According to PBEsol, Sr2TiSnO6 [Fm-3m, no. 225] (+1% biaxial strain in the (001) plane) (remark: doubtful) has a hole mass (harmonic mean over directions) of 1.086 m_e.
According to LDA, Li2TaNbO6 [C2/m, no. 12] has a hole mass (harmonic mean over directions) of 1.596 m_e.
According to PBE, LuTaO4 [P2/c, no. 13] (-1.5% uniaxial strain along [100]) (remark: doubtful) has a hole mass (harmonic mean over directions) of 2.250 m_e.
According to PBE, TiSiC2 [Cm, no. 8] (+0.8% biaxial strain in the (001) plane) has a hole mass (harmonic mean over directions) of 0.888 m_e, an energy relative to the unstrained cell of 1.566 meV/atom and a mean in-plane stress, positive in tension of 2.636 GPa.
At the revPBE level, Ba2HfPbO6 [P4/mmm, no. 123] (remark: doubtful) shows a hole mass (harmonic mean over directions) of 1.488 m_e.
At the LDA level, WMoTe4 [P-6m2, no. 187] (remark: doubtful) shows a hole mass (harmonic mean over directions) of 1.194 m_e.
At the PBEsol level, KFeSe2 [C2/c, no. 15] (remark: doubtful: the gap is so narrow that the bands may be inverted) shows a hole mass (harmonic mean over directions) of 0.955 m_e.
At the PBE level, VCoSi [F-43m] (-3% biaxial strain in the (001) plane) shows a hole mass (harmonic mean over directions) of 0.640 m_e, an energy relative to the unstrained cell of 27.24 meV/atom and a mean in-plane stress, positive in tension of -11.26 GPa.
At the PBE+D3(BJ) level, MgCdZn2Te4 [Cm, no. 8] (+2.25% biaxial strain in the (001) plane) shows a hole mass (harmonic mean over directions) of 0.240 m_e, an energy relative to the unstrained cell of 5.101 meV/atom and a mean in-plane stress, positive in tension of 1.174 GPa.
At the PBEsol level, In2GeSiO7 [Cm, no. 8] (-3% biaxial strain in the (001) plane) shows a hole mass (harmonic mean over directions) of 1.709 m_e and a mean in-plane stress, positive in tension of -5.790 GPa.
According to PBEsol, Ti2SnO6 [C2, no. 5] (+2% biaxial strain in the (001) plane) (remark: doubtful) has a hole mass (harmonic mean over directions) of 2.873 m_e.
According to r2SCAN+D3(BJ), RbMg2AsSe [I-4m2, no. 119] (on the lattice of RbCd2AsSe) (remark: doubtful) has a hole mass (harmonic mean over directions) of 1.093 m_e.